{"formula": "2H-MoSSe", "sg": "P63mc", "xc": "LDA", "remark": "doubtful: it includes the strain energy of another functional's geometry", "energy relative to the P-6m2 ordering with 35% unlike pairs [meV/atom]": -5.411}